Computed values

Hf5Zr3N8 in P2/m, C substituting for N (site 1 of 4), 6.25% C | r2SCAN | density of states within about 0.4 eV of the Fermi level 0.278 states/eV per atom
Sn3PtRh2La3 in No. 157, neutral point defect V_{Sn}, 27 atoms/cell | HSE06 | density of states within about 0.4 eV of the Fermi level 0.431 states/eV per atom
Ga3Pd2Ca in No. 191, neutral point defect V_{Pd}, 36 atoms/cell | HSE06 | density of states within about 0.4 eV of the Fermi level 0.354 states/eV per atom
ordered Hf0.5Zr0.5Ag in No. 99, point defect Nb_{Zr}, 10% Nb doping | HSE06 | density of states within about 0.4 eV of the Fermi level 0.429 states/eV per atom
Hf2Si in I4/mcm, Cr substituting for Hf, 1 in 16 | PBEsol | density of states within about 0.4 eV of the Fermi level 0.490 states/eV per atom
MnCrFe2 in No. 71 | AM05 | density of states within about 0.4 eV of the Fermi level 1.212 states/eV per atom | spin polarisation near the Fermi level 41.54 % | largest spin moment on one atom 2.189 μB
AgIrRu6 in No. 123, point defect Pt_{Ag}, 1 out of 4 | r²SCAN+SOC | density of states within about 0.4 eV of the Fermi level 1.096 states/eV per atom
MgPd3In3 in R-3m, Pb substituting for In, 1 in 12 | HSE06 | density of states within about 0.4 eV of the Fermi level 0.339 states/eV per atom
Pb3La5S in No. 193, point defect Ga_{Pb}, 1 out of 12 | r2SCAN | density of states within about 0.4 eV of the Fermi level 0.631 states/eV per atom
Ca2Zn3Ga4Al in P-4m2, neutral Zn interstitial, 30-atom cell | HSEsol | density of states within about 0.4 eV of the Fermi level 0.193 states/eV per atom
In6NPSb4 in Pmm2 | r2SCAN | density of states within about 0.4 eV of the Fermi level 0.094 states/eV per atom
4Hb-TaSe2 in No. 194 | optB88-vdW | density of states within about 0.4 eV of the Fermi level 0.571 states/eV per atom
Sn2In6AgAu7 in No. 25, point defect Bi_{Sn} (next to 2 Ag and 5 Au), 1 out of 4 | HSEsol | density of states within about 0.4 eV of the Fermi level 0.284 states/eV per atom
ordered HfTa1.5Nb0.5C3 in No. 2, neutral point defect C_{i}, 24 atoms/cell | PBEsol | density of states within about 0.4 eV of the Fermi level 0.290 states/eV per atom
GaNi4Sc2Ge3 in No. 115 | r²SCAN-L | density of states within about 0.4 eV of the Fermi level 0.608 states/eV per atom
ordered Ta0.25Nb0.75Cr2 in No. 115 | BEEF-vdW | density of states within about 0.4 eV of the Fermi level 1.131 states/eV per atom
Zr5S2 in No. 2, neutral point defect Zr_{S}, 28 atoms/cell | HSE12s | density of states within about 0.4 eV of the Fermi level 0.598 states/eV per atom
Al3FeLa3Si2 in No. 157, point defect Ge_{Si}, 1 out of 6 | HISS | density of states within about 0.4 eV of the Fermi level 0.328 states/eV per atom
Al2GaCo3 in No. 123 | TASK | density of states within about 0.4 eV of the Fermi level 0.476 states/eV per atom
SnZr4C2As in No. 38 | vdW-DF2 | density of states within about 0.4 eV of the Fermi level 0.364 states/eV per atom
GaRh5Mg2B2 in No. 127 | r²SCAN+SOC | density of states within about 0.4 eV of the Fermi level 0.266 states/eV per atom
L12 Cu3Pd in No. 221, point defect Mg_{Pd}, 1 out of 8 | BEEF-vdW (remark: doubtful) | density of states within about 0.4 eV of the Fermi level 0.298 states/eV per atom
Sn3In7 in No. 186, point defect Mg_{In} (6-fold site), 1 out of 28 | PBEsol | density of states within about 0.4 eV of the Fermi level 0.493 states/eV per atom
Sc3Rh4Ga in R-3m, neutral Ga vacancy, 32-atom cell | HSE06 | density of states within about 0.4 eV of the Fermi level 0.236 states/eV per atom